Calculated properties

r2SCAN+rVV10 run on a shorted capacitor of polar (Pca21) Hf0.5Zr0.5O2 (001) between Mo(110) electrodes, 8 cation planes thick, ordered alloy, bcc Mo strained to fit the film, single domain, polarization counted from cubic fluorite, with In in place of all the outermost cations and 1/2 O removed for each outermost cation at its top interface, polarized away from the top interface, planes counted from the interface that the polarization points away from (remark: not checked against measurements; an interface reacted) finished: N(E_F) in cation plane 7 = 0.0071 per eV per cation, N(E_F) in cation plane 8 = 0.16 per eV per cation
r2SCAN+rVV10 run on MFM capacitor at V = 0 (film: Pca21 Hf0.5Zr0.5O2 (001), both electrodes: W (110)), 8 cation planes thick, ordered alloy, bcc W strained to fit the film, abrupt single-domain model, polarization counted from cubic fluorite, polarized from bottom to top, with one added H atom in the bottom electrode, one per 79 Å², neutral cell, planes counted from the interface that the polarization points away from (remark: not checked against measurements) finished: N(E_F) in cation plane 7 = 0.0082 per eV per cation, N(E_F) in cation plane 8 = 0.21 per eV per cation
r2SCAN+rVV10 run on parallel-plate capacitor of wurtzite-type Al0.67Sc0.33N(0001) with both Mo(110) plates grounded, 8 cation planes thick, ordered alloy with zigzag chains of the rarer cation, bcc Mo strained to fit the film, abrupt single-domain model, with Sc in place of all the outermost cations at its top interface, polarized away from the top interface, planes counted from the interface that the polarization points away from (remark: not checked against measurements) finished: N(E_F) in cation plane 7 = 0.013 per eV per cation, N(E_F) in cation plane 8 = 0.061 per eV per cation